We ran r2SCAN+D3(BJ) on Mg4Se2IBr3 in Cm and found that its compression modulus is 27 GPa. We ran PBEsol on P substituting for Ge (site 3 of 6) in SnSi3CGe3 in Pm (1 in 12) and found that its substitution energy is -0.1 eV. We ran vdW-DF-cx on PtSeTe in P2_1/m and found that its DOS within ~0.4 eV of E_F is 0.349 states/eV per atom. When a substitutional Ga impurity at the Pt site (GaPt) in PtFe4 in I4/m (1 in every 5 substituted) is calculated with r2SCAN, the lattice parameter a is 6.541 angstrom, the c-axis lattice parameter is 2.936 angstrom, the avg. dopant–NN distance (14 neighbors) is 2.709 angstrom and the per-atom volume change ΔV/V_0 is -0.625 %. When a substitutional Al impurity at the Ge site (AlGe) in ZnCu2GeTe4 in I-4 (1 in every 5 substituted) is calculated with optB88-vdW (remark: doubtful), the substitution energy is -1.2 eV. When ordered SnS0.5Se1.5 in P2/m is calculated with rev-vdW-DF2, the hole conductivity effective mass (directional harmonic mean) is 0.702 m0. When an isolated sheet of ordered WSe0.5Te1.5 in P2_1/m (1-layer) is calculated with evGW0@PBEsol, the calculated bandgap is 1.9 eV. We ran r2SCAN on a neutral P interstitial in CsNbP2O8 in C2/m (36-atom cell) and found that its net spin magnetization integrated over the cell is 1 μB and its maximum local spin moment is 0.516 μB. We ran HSE06 on the In3ZrHf3 (0001) surface in P6_3/m (d_slab = 7.5 Å) and found that its electron work function is 4.2 eV. We ran PBEsol on the Mo4Ta5 (100) surface in I4/mmm (d_slab = 9.6 Å) and found that its surface energy per unit area is 3.7 J/m². When a sheet of WMoSTe3 in P21/m (1 layer) is calculated with LDA (remark: doubtful), the electron affinity is 4.3 eV. We ran r2SCAN on the Ag4Au5 (100) surface in I4/mmm (d_slab = 17.3 Å) and found that its surface energy per unit area is 1.1 J/m². We ran HSE06+D3(BJ) on a substitutional Sb impurity at the Sn site (SbSn) (next to 6 S) in SnNbS3Se in P3m1 (1 in every 6 substituted) and found that its DOS within ~0.4 eV of E_F is 0.342 states/eV per atom. We ran PBEsol on AlV8Ge2 in C2/m (remark: without LO-TO splitting) and found that its highest optical phonon frequency at Γ is 391 cm⁻¹. When PdTiHf5Sb in Pmm2 is calculated with r2SCAN, the DOS within ~0.4 eV of E_F is 0.921 states/eV per atom, the G_VRH is 58.29 GPa, the modulus of elasticity (Hill average) is 151.3 GPa, the ΔE_mix vs. Pm-3 Ti6PdSb and Pm-3 Hf6PdSb is 14.22 meV per atom, the Poisson's ratio (Voigt–Reuss–Hill average) is 0.298 and the speed of sound (longitudinal, polycrystalline) is 4.088 km/s. We ran SevenNet-l3i5 (machine-learned potential) on Sc2In2GaN5 in C2/m and found that its lowest zone-centre optic mode frequency (negative when imaginary) is 63.17 cm⁻¹. When the Zn4HgS3Se2 (100) surface in Imm2 (d_slab = 7.9 Å) is calculated with TASK, the electron affinity is 3.5 eV. When a neutral Cr-on-Co antisite in CrCo4 in C2/m (30-atom cell, Co-rich) is calculated with r2SCAN (remark: doubtful: the cells may be in different spin or electronic states, so their differences needn't come from the stated change), the formation energy E_f is -0.1 eV. When In3BiS6 in P2_1/m is calculated with PBEsol, the hole conductivity effective mass (directional harmonic mean) is 2.369 m0. We ran r2SCAN on a substitutional P impurity at the Se site (PSe) in Al2TeSe4 in I4/m (1 in every 16 substituted) and found that its calculated widest band gap in the vicinity of the Fermi level is 1.476 eV and its calculated occupied-unoccupied gap is 0.000 eV. We ran LDA on the GaRbSbH (11-20) surface in P3m1 (d_slab = 6.5 Å) and found that its electron affinity is 2.7 eV. We ran r2SCAN on V2MgSr2O8 in R-3m (remark: doubtful: the cell and its end members may not have kept one structure) and found that its ΔE_mix vs. R-3m Sr3V2O8 and R-3m Mg3V2O8 is 106.6 meV per atom. When the NiCo3 (100) surface in I4/mmm (d_slab = 7.0 Å) is calculated with PBEsol, the magnetic moment per atom is 1.5 μB per atom. We ran HSE06 on the Zn3Ca2Ge (110) surface in Pmc2_1 (d_slab = 3.8 Å) and found that its calculated bandgap is 0.0 eV. We ran r2SCAN+D3(BJ) on AgCl4 in C2/m and found that its calculated bandgap is 0.0 eV. We ran r2SCAN+SOC on LaRh6Si3Sb in P-6m2 and found that its DOS within ~0.4 eV of E_F is 0.396 states/eV per atom. When a neutral O vacancy (site 3 of 8) in HfTi3O8 in Cm (36-atom cell) is calculated with r2SCAN, the calculated widest band gap in the vicinity of the Fermi level is 2.624 eV and the calculated occupied-unoccupied gap is 0.000 eV. When a substitutional Se impurity at the Sb site (SeSb) in Ga3NPSb in C2 (1 in every 5 substituted) is calculated with PET-OMat-S (machine-learned potential), the substitution energy is -1.1 eV. We ran PET-OMat-S (machine-learned potential) on a neutral S-on-Se antisite in MgZn2S2Se in Cm (36-atom cell, from the pure elements) and found that its formation energy E_f is -0.2 eV. We ran HSE06 on the (010) surface of Cs2Li3Br5 in C2/m (6.5 Å film) and found that its calculated min. direct gap is 4.976 eV. When a (100)-oriented surface of CuTa2O6 (copper(II) tantalate) in P-1 (d_slab = 3.6 Å) is calculated with PBEsol+DMFT (remark: not the ground state), the calculated bandgap is 2.9 eV. Measurements on bulk CuTa2O6 (phase not stated) find a band gap of 2.4 eV (approximate). We ran PET-OMat-S (machine-learned potential) on Cu2Cr4CN in Pmm2 and found that its compression modulus is 131 GPa.